Simulation summary

Compound & Case & Theory & Remark & Result \\
\hline
amorphous InGaZnO4 of low density (5.53 g/cm³) & O atom (bonded to 1 In, 1 Ga and 1 Zn; 3.09 Å from the defect) at an O vacancy holding one H (charge -1; as H on metal; the missing O was bonded to 1 Ga and 3 Zn; nearest metals Zn at 2.0 Å, Ga at 2.2 Å, Zn at 2.5 Å, Zn at 2.5 Å and Zn at 2.7 Å) & HSE06 on r²SCAN geometries & such values missed their lab check; a learned potential made the glass; it may ionize in a larger cell; metals trap two of the electrons, and in HSE06 such forms are almost never as stable as charge +1 & quadrupole coupling C_Q of ¹⁷O 5.13 MHz \\
amorphous phase of In-Ga-Zn-O with 3:1:2 cation stoichiometry & O atom (bonded to 1 In, 1 Ga and 1 Zn at 1.83 to 2.10 Å), defect-free, melt-quenched sample 1 & r²SCAN with semicore states & such values missed their lab check; a learned potential made the glass & quadrupole coupling C_Q of ¹⁷O 5.58 MHz \\
amorphous In-Ga mixed oxide with a molar In-to-Ga ratio of 3:1 & O atom (bonded to 2 In and 1 Ga; 2.03 Å from the defect) at interstitial H (charge +1; as a hydroxyl; nearest metals In at 2.6 Å, In at 2.7 Å, In at 2.8 Å, Ga at 2.9 Å and In at 3.5 Å) & LAK on r²SCAN geometries & such values missed their lab check; a learned potential made the glass & quadrupole coupling C_Q of ¹⁷O 3.17 MHz \\
amorphous phase of In-Ga-Zn-O with 2:3:1 cation stoichiometry & O atom (bonded to 1 In, 1 Ga and 2 Zn; 2.75 Å from the defect) at an O vacancy holding one H (charge +1; as H on metal; the missing O was bonded to 1 In and 2 Ga; nearest metals Ga at 1.8 Å, In at 2.2 Å, Ga at 2.9 Å, Ga at 3.4 Å and Ga at 3.6 Å) & HSE06 on r²SCAN geometries & such values missed their lab check; a learned potential made the glass; includes a lasting rearrangement of the glass & quadrupole coupling C_Q of ¹⁷O 4.66 MHz \\
amorphous In-Ga-Zn oxide (In:Ga:Zn = 3:2:1) & O atom (bonded to 2 Ga and 1 Zn; 2.65 Å from the defect) at an O vacancy holding one H (charge +1; as H on metal; the missing O was bonded to 3 In and 1 Ga; nearest metals Ga at 2.1 Å, In at 2.2 Å, In at 2.3 Å, In at 2.6 Å and Zn at 3.6 Å) & DFT-r2SCAN & such values missed their lab check; a learned potential made the glass; the sign means little, as η is near 1 & quadrupole coupling C_Q of ¹⁷O 4.11 MHz; field-gradient asymmetry η 0.95 \\
amorphous In-Ga-Zn oxide (In:Ga:Zn = 4:1:1) & O atom (of a hydroxyl; neighbours In at 2.11 Å (which has 5 O), Zn at 2.12 Å (4 O), Zn at 2.42 Å (5 O); H at 0.985 Å; 0.99 Å from the defect) at interstitial H (charge -1; as a hydroxyl; nearest metals Zn at 2.3 Å, Ga at 2.5 Å, In at 2.5 Å, Zn at 2.7 Å and Ga at 2.8 Å) & LAK on r²SCAN geometries & such values missed their lab check; a learned potential made the glass; it may ionize in a larger cell; metals trap two of the electrons, and in HSE06 such forms are almost never as stable as charge +1 & quadrupole coupling C_Q of ¹⁷O -5.46 MHz; field-gradient asymmetry η 0.70 \\
amorphous phase of In-Ga-Zn-O with 10:1:1 cation stoichiometry & O atom (bonded to 4 In; 3.39 Å from the defect) at interstitial H (charge -1; as a hydroxyl; nearest metals In at 2.6 Å, Ga at 2.7 Å, In at 2.7 Å, In at 2.7 Å and In at 2.8 Å) & HSE06 on r²SCAN geometries & such values missed their lab check; a learned potential made the glass; it may ionize in a larger cell; metals trap two of the electrons, and in HSE06 such forms are almost never as stable as charge +1 & quadrupole coupling C_Q of ¹⁷O 1.42 MHz \\
amorphous phase of In-Ga-Zn-O with 1:1:2 cation stoichiometry & O atom (bonded to 3 In and 1 Zn; to 2 In and 1 Zn without the defect; 3.18 Å from the defect) at an O vacancy holding one H (charge -1; as H on metal; the missing O was bonded to 1 In, 1 Ga and 2 Zn; nearest metals Zn at 1.9 Å, Zn at 1.9 Å, In at 2.5 Å, Ga at 2.9 Å and In at 3.4 Å) & LAK on r²SCAN geometries & such values missed their lab check; a learned potential made the glass; it may ionize in a larger cell; metals trap two of the electrons, and in HSE06 such forms are almost never as stable as charge +1; includes a lasting rearrangement of the glass & quadrupole coupling C_Q of ¹⁷O 1.31 MHz \\
amorphous In-Ga-Zn oxide (In:Ga:Zn = 2:1:1) & O atom (bonded to 1 In and 2 Ga; 2.91 Å from the defect) at interstitial H (charge -1; as H on metal; nearest metals In at 1.9 Å, In at 2.0 Å, Ga at 3.2 Å, Ga at 3.3 Å and In at 3.3 Å) & HSE06 on r²SCAN geometries & such values missed their lab check; a learned potential made the glass; usually not the lowest form at this charge & quadrupole coupling C_Q of ¹⁷O 5.62 MHz \\
amorphous phase of In-Ga-Zn-O with 1:2:1 cation stoichiometry & O atom (bonded to 3 Ga; 3.78 Å from the defect) at an O vacancy holding one H (charge -1; as H on metal; the missing O was bonded to 2 In and 1 Ga; nearest metals Ga at 1.6 Å, In at 1.9 Å, In at 2.3 Å, In at 3.2 Å and Zn at 3.3 Å) & LAK on r²SCAN geometries & such values missed their lab check; a learned potential made the glass; metals trap two of the electrons, and in HSE06 such forms are almost never as stable as charge +1 & quadrupole coupling C_Q of ¹⁷O 5.47 MHz \\
amorphous In-Ga-Zn oxide (In:Ga:Zn = 1:3:6) & O atom (bonded to 1 Ga and 3 Zn; 1.67 Å from the defect) at an O vacancy holding two H (charge +2; as one H on metal and a hydroxyl; the missing O was bonded to 1 Ga and 3 Zn; nearest metals Ga at 1.7 Å, Zn at 2.0 Å, Zn at 2.1 Å, Zn at 2.4 Å and Ga at 3.3 Å) & HSE06 on r²SCAN geometries & such values missed their lab check; a learned potential made the glass; includes a lasting rearrangement of the glass & quadrupole coupling C_Q of ¹⁷O -2.32 MHz \\
amorphous phase of In-Ga-Zn-O with 1:3:2 cation stoichiometry & O atom (bonded to 3 Ga at 1.86 to 1.90 Å), defect-free, melt-quenched sample 3 & HSE06 on r²SCAN geometries & such values missed their lab check; a learned potential made the glass & quadrupole coupling C_Q of ¹⁷O 6.10 MHz \\